Calculated properties

r2SCAN gives Cu replacing Pt (CuPt) in PtPd6Au (P4/mmm) (site fraction 1/4) a mean density of states in a window of roughly ±0.4 eV centred on EF of 1.416 states/eV per atom.